{"compound": "HgAs2S4", "space_group": "C2/m", "method": "r2SCAN+rVV10 shifted to the HSE06 gap", "refractive index at 589 nm normal to the ab plane": 3.36, "n_a(589 nm)": 3.84, "n (E ∥ b, λ = 589 nm)": 4.28}
{"compound": "Ba4RhSbO8", "space_group": "Cmmm", "method": "r2SCAN shifted to the HSE06 gap", "n_a(589 nm)": 2.08, "n (E ∥ b, λ = 589 nm)": 2.17, "refractive index n in the crystallographic c direction at λ = 589 nm": 2.09}
{"compound": "P2TeS6", "space_group": "R3", "method": "r2SCAN+rVV10 shifted to the HSE06 gap", "n(E ⊥ c) at 589 nm": 3.89, "refractive index n in the crystallographic c direction at λ = 589 nm": 3.16}
{"compound": "Al2TiI4Br4", "space_group": "C2/m", "method": "r2SCAN+U+rVV10 shifted to the HSE06 gap", "refractive index at 589 nm for light polarized at 45° to a": 1.95, "n (E ∥ b, λ = 589 nm)": 1.98, "n at 589 nm along the indicatrix axis 38° from the crystallographic c axis": 2.03}
{"compound": "YPaN2Te", "space_group": "I4mm", "method": "r2SCAN shifted to the HSE06 gap", "n(E ⊥ c) at 589 nm": 3.65, "refractive index n in the crystallographic c direction at λ = 589 nm": 3.21}
{"compound": "CsRbGa2As2O7", "space_group": "Imm2", "method": "r2SCAN shifted to the HSE06 gap", "n_a(589 nm)": 1.75, "n (E ∥ b, λ = 589 nm)": 1.71, "refractive index n in the crystallographic c direction at λ = 589 nm": 1.75}
{"compound": "BaY2GeN4", "space_group": "Cmcm", "method": "r2SCAN shifted to the HSE06 gap", "n_a(589 nm)": 2.66, "n (E ∥ b, λ = 589 nm)": 2.67, "refractive index n in the crystallographic c direction at λ = 589 nm": 2.56}
{"compound": "RaNbF6", "space_group": "C2/m", "method": "r2SCAN shifted to the HSE06 gap", "n at 589 nm along the indicatrix axis 36° from the crystallographic c axis": 1.57, "n (E ∥ b, λ = 589 nm)": 1.58, "refractive index at 589 nm for light polarized at 47° to a": 1.60}
{"compound": "NaCaMnO4", "space_group": "Cmcm", "method": "r2SCAN+U shifted to the HSE06 gap", "n_a(589 nm)": 1.91, "n (E ∥ b, λ = 589 nm)": 1.97, "refractive index n in the crystallographic c direction at λ = 589 nm": 1.98}
{"compound": "C13H11NO4", "space_group": "P-1", "method": "r2SCAN+rVV10 shifted to the HSE06 gap", "refractive index at 589 nm for light polarized at 54° to a": 1.54, "index of refraction at 45° to the b-axis for a wavelength of 589 nm": 1.86, "refractive index at 589 nm for light polarized at 44° to a": 2.61}
{"compound": "RbCdAuS2", "space_group": "Pcca", "method": "r2SCAN+rVV10 shifted to the HSE06 gap", "n_a(589 nm)": 2.32, "n (E ∥ b, λ = 589 nm)": 2.36, "refractive index n in the crystallographic c direction at λ = 589 nm": 2.35}
{"compound": "PaRuV2O8", "space_group": "Cmmm", "method": "r2SCAN+U shifted to the HSE06 gap", "n_a(589 nm)": 3.56, "n (E ∥ b, λ = 589 nm)": 5.32, "refractive index n in the crystallographic c direction at λ = 589 nm": 3.13}
{"compound": "LiCuNpS3", "space_group": "Cmcm", "method": "r2SCAN shifted to the HSE06 gap", "n_a(589 nm)": 3.70, "n (E ∥ b, λ = 589 nm)": 2.73, "refractive index n in the crystallographic c direction at λ = 589 nm": 3.36}
{"compound": "RbTlCl2F2", "space_group": "Cmcm", "method": "r2SCAN+rVV10 shifted to the HSE06 gap", "n_a(589 nm)": 1.64, "n (E ∥ b, λ = 589 nm)": 1.87, "refractive index n in the crystallographic c direction at λ = 589 nm": 1.62}
{"compound": "Rb3TeO3F3", "space_group": "R3", "method": "r2SCAN shifted to the HSE06 gap", "n(E ⊥ c) at 589 nm": 1.59, "refractive index n in the crystallographic c direction at λ = 589 nm": 1.57}
{"compound": "CsSrLaBr6", "space_group": "P-31c", "method": "r2SCAN+rVV10 shifted to the HSE06 gap", "n(E ⊥ c) at 589 nm": 1.69, "refractive index n in the crystallographic c direction at λ = 589 nm": 1.68}
{"compound": "BaZrGe2O7", "space_group": "C2", "method": "r2SCAN shifted to the HSE06 gap", "n at 589 nm along the indicatrix axis 15° from the crystallographic c axis": 1.83, "n (E ∥ b, λ = 589 nm)": 1.85, "refractive index at 589 nm for light polarized at 24° to a": 1.87}
{"compound": "Bi2MnCl8", "space_group": "C2/m", "method": "r2SCAN+U+rVV10 shifted to the HSE06 gap", "n at 589 nm along the indicatrix axis 30° from the crystallographic c axis": 2.13, "refractive index at 589 nm for light polarized at 34° to a": 2.25, "n (E ∥ b, λ = 589 nm)": 2.28}
{"compound": "C12H23PSe", "space_group": "P-1", "method": "r2SCAN+rVV10 shifted to the HSE06 gap", "n at 589 nm along the indicatrix axis 28° from the crystallographic c axis": 1.72, "index of refraction at 24° to the b-axis for a wavelength of 589 nm": 1.74, "refractive index at 589 nm for light polarized at 27° to a": 1.83}
{"compound": "Ba2BiAlS5", "space_group": "Cmc21", "method": "r2SCAN+rVV10 shifted to the HSE06 gap", "n_a(589 nm)": 2.69, "n (E ∥ b, λ = 589 nm)": 2.59, "refractive index n in the crystallographic c direction at λ = 589 nm": 2.59}
{"compound": "Rb2GeSi3O9", "space_group": "P63/m", "method": "r2SCAN shifted to the HSE06 gap", "n(E ⊥ c) at 589 nm": 1.64, "refractive index n in the crystallographic c direction at λ = 589 nm": 1.65}
{"compound": "NaHgBr3", "space_group": "P-1", "method": "r2SCAN+rVV10 shifted to the HSE06 gap", "n at 589 nm along the indicatrix axis 30° from the crystallographic c axis": 1.92, "index of refraction at 59° to the b-axis for a wavelength of 589 nm": 1.99, "index of refraction at 33° to the b-axis for a wavelength of 589 nm": 2.19}
{"compound": "CsNaZnCl4", "space_group": "P21/m", "method": "r2SCAN+rVV10 shifted to the HSE06 gap", "n (E ∥ b, λ = 589 nm)": 1.66, "refractive index at 589 nm for light polarized at 5° to a": 1.67, "refractive index at 589 nm for light polarized nearly perpendicular to the ab plane": 1.68}
{"compound": "Cs3Ca2At2Br5", "space_group": "I4/mmm", "method": "r2SCAN+rVV10 shifted to the HSE06 gap", "n(E ⊥ c) at 589 nm": 1.84, "refractive index n in the crystallographic c direction at λ = 589 nm": 1.86}